First-principles data

Within PET-OMat-S (machine-learned potential), AuPd2AgSn2 [P3m1] is found to have a wavenumber of the lowest-lying optical phonon at the Brillouin zone centre (negative if imaginary) of 42.84 cm⁻¹.

MoNi5 intermetallic [P-62m, hexagonal] was studied in SevenNet-l3i5 (machine-learned potential), where its wavenumber of the lowest-lying optical phonon at the Brillouin zone centre (negative if imaginary) equals 125.9 cm⁻¹.

Y4PtAl3 intermetallic [Pmm2, orthorhombic] was studied in MACE-MPA-0 (machine-learned potential), where its wavenumber of the lowest-lying optical phonon at the Brillouin zone centre (negative if imaginary) equals 43.04 cm⁻¹.

Within PBEsol, MgTaRuPt intermetallic [F-43m, cubic] is found to have a wavenumber of the lowest-lying optical phonon at the Brillouin zone centre (negative if imaginary) of 131.6 cm⁻¹.

TiIr2 intermetallic [Fd-3m, cubic] was studied in PBEsol, where its wavenumber of the lowest-lying optical phonon at the Brillouin zone centre (negative if imaginary) equals -105.1 cm⁻¹.

Within PET-OMat-S (machine-learned potential), MgAu2GeS4 [Pmn2_1, orthorhombic] is found to have a wavenumber of the lowest-lying optical phonon at the Brillouin zone centre (negative if imaginary) of 26.58 cm⁻¹.

MnSrTeO6 [P312, trigonal] was studied in PBEsol, where its wavenumber of the lowest-lying optical phonon at the Brillouin zone centre (negative if imaginary) equals 124.4 cm⁻¹.

Within SevenNet-l3i5 (machine-learned potential), TaSiSe2 [P63/mmc] is found to have a wavenumber of the lowest-lying optical phonon at the Brillouin zone centre (negative if imaginary) of -26.51 cm⁻¹.

Within PBEsol, TiCo2Al5 intermetallic [P2/m, monoclinic] is found to have a wavenumber of the lowest-lying optical phonon at the Brillouin zone centre (negative if imaginary) of -66.40 cm⁻¹.

NiZn13 [C2/m] was studied in PBEsol, where its wavenumber of the lowest-lying optical phonon at the Brillouin zone centre (negative if imaginary) equals 47.34 cm⁻¹.

nickeline (NiAs) [P63/mmc] (+1.5% biaxial strain in the (10-10) plane) was studied in PET-OMat-S (machine-learned potential), where its wavenumber of the lowest-lying optical phonon at the Brillouin zone centre (negative if imaginary) equals 115.1 cm⁻¹.

Within PET-MAD-S 1.6 (machine-learned potential), Ir7Ga intermetallic [Fm-3m, cubic] is found to have a wavenumber of the lowest-lying optical phonon at the Brillouin zone centre (negative if imaginary) of 58.05 cm⁻¹.